DFT results

With r2SCAN+rVV10, we obtain for wurtzite HgS a G of 13.2 GPa, an elastic modulus of 37.0 GPa, a Poisson ratio of 0.40, a density of 7.54 g/cm3, a bulk modulus (K) of 61.5 GPa and a universal elastic anisotropy index of 0.31. Measurements on HgS (cinnabar, P3121) find a bulk modulus of 19.4 GPa (diamond-anvil powder XRD). Measurements on HgS (phase not stated) find a density of 8.1 g/cm³.

Calculations on La₃BO₃N₂ (space group Pnma) with r2SCAN yield a G of 56.8 GPa, an elastic modulus of 149 GPa, a Poisson ratio of 0.31, a density of 6.43 g/cm3, a bulk modulus (K) of 133 GPa and a universal elastic anisotropy index of 0.23.